Calculated properties

Formula; Space group; System; Functional; Remark; Result; experimental value
BaO (barium oxide); P63/mmc; carriers: electrons; full matrix elements in PBEsol, on HSE06's bands; -; electron mobility calculated with full electron–phonon matrix elements 44 cm2/V·s; -
Co6Ni9Ga; R-3m; -; phonons alone in PBEsol, with the spins held in order, at 300 K; -; "phonon contribution to the electrical resistivity at 300 K 3.58 μΩ-cm; electron MFP for e-ph scattering ℓe-ph(300 K) 43.7 nm"; -
K3Ba4Mn12Ga4As16; P-3m1; -; r2SCAN meta-GGA; -; atomic volume 24.9 A^3/atom; -
Ta2Ni4Ir; C2/m; -; r2SCAN meta-GGA; -; formation enthalpy -0.37 eV atom⁻¹; -
La3Pd3Se4; I-43d; -; r2SCAN meta-GGA; -; "theoretical density 7.68 g/cm³; decomposition energy ΔEd (compound minus competing phases) 212 meV per atom; cohesive energy 4.89 eV atom⁻¹; DOS at the Fermi level 1.03 per eV per atom"; -
ScZrC2; R-3m; -; r2SCAN meta-GGA; -; "theoretical density 5.13 g/cm³; decomposition energy ΔEd (compound minus competing phases) 138 meV per atom; cohesive energy 6.90 eV atom⁻¹; DOS at the Fermi level 0.48 per eV per atom"; -
Rb3KBa4Ti4Nb4O24; P3m1; -; r2SCAN meta-GGA; -; atomic volume 13.6 A^3/atom; -
Na6Cu3Ti2GeO12; C2/m; -; r²SCAN+U; -; formation enthalpy -2.00 eV atom⁻¹; -
ScFe; Pm-3m; -; r2SCAN meta-GGA; -; formation enthalpy 0.11 eV atom⁻¹; -
BaCu30O16; C222; -; r²SCAN+U; -; "theoretical density 6.00 g/cm³; decomposition energy ΔEd (compound minus competing phases) 14 meV per atom"; -
GeTe (germanium telluride); P63mc; -; HSE06 hybrid DFT; -; computed direct band gap 1.12 eV; -
KLi2Ba3Cu2Po2Te6; Cmm2; -; r2SCAN meta-GGA; -; compression modulus 34 GPa; -
Li3MgBiSe; R3m; (01-12) face; r²SCAN+rVV10; may be polar; surface energy per unit area 0.45 J/m^2; -
NF3; I-43m; -; rev-vdW-DF2; -; "theoretical density 1.82 g/cm³; decomposition energy ΔEd (compound minus competing phases) -469 meV per atom"; -
Mo4TcSi3; I4/mcm; -; r2SCAN meta-GGA; -; "shear modulus 121 GPa; Young modulus 314 GPa"; -
cubic perovskite SrCuO3; -; -; r2SCAN meta-GGA; -; "shear modulus 75 GPa; Young modulus 192 GPa"; -
Cd4Te3S; R3m; -; G0W0 with spin-orbit coupling; -; computed VBM–CBM gap 1.02 eV; -
Cs2ReN3; Cc; -; r2SCAN meta-GGA; -; computed direct band gap 2.31 eV; -
CsGaBr4 (cesium tetrabromogallate); Pnma; -; DD-r²SCANH with spin-orbit coupling; -; Eg^dir − Eg (DD-r2SCANH) 0.00 eV; -
Be2GeO4; Pnma; -; r2SCAN meta-GGA; -; "theoretical density 4.05 g/cm³; decomposition energy ΔEd (compound minus competing phases) 98 meV per atom; cohesive energy 5.66 eV atom⁻¹"; Be2GeO4 (R-3): density 3.868 g/cm³
ZnSc8Ti9N18; P4/mmm; -; r2SCAN meta-GGA; -; "reflectivity difference ΔR between polarisations at λ = 633 nm 15 points; average interband ε2 from 800 to 2500 nm 3.1; ⟨σ_abs⟩/V over the 700–1350 nm band for a small sphere in H₂O 25.2 μm² per μm³; ⟨σ_abs⟩/V over the 400–700 nm band for a small sphere in H₂O 12.0 μm² per μm³"; -
Pb2CrVO7F; P21; temperature: 300; Boltzmann equation in the hybrid HSE06; -; mean phonon Γ/ω (HSE06, 300 K) 13.2 %; -
Sn2MoS2; Amm2; -; vdW-DF-cx; -; formation enthalpy -0.50 eV atom⁻¹; -
LiLaCu2O4; I4/mmm; -; r²SCAN+U; -; compression modulus 139 GPa; -
Cs2SiO2F2; Pnma; -; r2SCAN meta-GGA; -; "shear modulus 9 GPa; Young modulus 25 GPa"; -
HfTa4As5; R3m; -; r²SCAN+rVV10; -; atomic volume 17.7 A^3/atom; -
Cu2HgGeSe2S2; Fmm2; temperature: 300; Boltzmann equation in PET-MAD, on a structure that the potential relaxed and DFT didn't; -; "relative coherence contribution to the lattice thermal conductivity at 300 K (BTE, machine-learned potential) 8.00 %; fraction of the scattering of heat-carrying phonons arising from four-phonon (4ph) processes at 300 K in a Boltzmann transport calculation with a machine learning interatomic potential (MLIP) 19.0 %; MFP below which phonons contribute 50% of κ_lat at 300 K (ML potential, BTE) 37.2 nm; a-axis lattice thermal conductivity at 300 K (BTE, machine-learned potential) 1.49 W m-1 K-1; MLIP-based phonon thermal conductivity in the b direction at 300 K from Boltzmann transport theory 1.49 W m-1 K-1; c-axis phonon thermal conductivity κph at T = 300 K (Boltzmann transport equation, MLFF) 1.29 W m-1 K-1"; -
L11 CoPt; -; double counting: fixed, bands: r2scan, kelvin: 300; r²SCAN+DMFT at 300 K with a fixed double counting; -; "relative resistivity variation (assumed scattering rate 1/τ → 0.1/τ) 32 %; electronic thermal conductivity κe in the paramagnetic state at 300 K from DMFT 36.4 W m-1 K-1"; -
Al2SiO5; Pbcm; temperature: 300; Boltzmann equation in PET-MAD, on a structure that the potential relaxed and DFT didn't; -; "relative coherence contribution to the lattice thermal conductivity at 300 K (BTE, machine-learned potential) 2.97 %; fraction of the scattering of heat-carrying phonons arising from four-phonon (4ph) processes at 300 K in a Boltzmann transport calculation with a machine learning interatomic potential (MLIP) 5.5 %; MFP below which phonons contribute 50% of κ_lat at 300 K (ML potential, BTE) 60.7 nm; a-axis lattice thermal conductivity at 300 K (BTE, machine-learned potential) 19.10 W m-1 K-1; MLIP-based phonon thermal conductivity in the b direction at 300 K from Boltzmann transport theory 17.18 W m-1 K-1; c-axis phonon thermal conductivity κph at T = 300 K (Boltzmann transport equation, MLFF) 32.06 W m-1 K-1"; Al2SiO5 (sillimanite, Pnma): thermal conductivity 9.1 W/(m K) (dense, approximate), thermal conductivity 9.092 W/(m K) (298 K)
NaAgIn2Te4; I-4; temperature: 300; Boltzmann equation in PET-MAD, on a structure that the potential relaxed and DFT didn't; -; "relative coherence contribution to the lattice thermal conductivity at 300 K (BTE, machine-learned potential) 11.54 %; fraction of the scattering of heat-carrying phonons arising from four-phonon (4ph) processes at 300 K in a Boltzmann transport calculation with a machine learning interatomic potential (MLIP) 27.1 %; MFP below which phonons contribute 50% of κ_lat at 300 K (ML potential, BTE) 12.4 nm; a-axis lattice thermal conductivity at 300 K (BTE, machine-learned potential) 0.75 W m-1 K-1; MLIP-based phonon thermal conductivity in the b direction at 300 K from Boltzmann transport theory 0.75 W m-1 K-1; c-axis phonon thermal conductivity κph at T = 300 K (Boltzmann transport equation, MLFF) 0.66 W m-1 K-1"; -
SnGeO4; Cmmm; temperature: 300; Boltzmann equation in the hybrid HSE06; -; "Tr(κph)/3 at 300 K at the HSE06 level 33.4 W m-1 K-1; smallest eigenvalue of κ_lat (HSE06, phonon BTE, T = 300 K) 25.85 W m-1 K-1; max-to-min anisotropy ratio of the phonon thermal conductivity at 300 K from HSE06 BTE calculations 1.56; mean relative phonon linewidth at 300 K (BTE, HSE06) 1.06 %; coherence fraction κC/κL at 300 K (HSE06, BTE) 0.84 %"; -
Li2In3Ge3; P63cm; -; DFT (PBEsol); -; "shear modulus 20 GPa; Young modulus 52 GPa"; -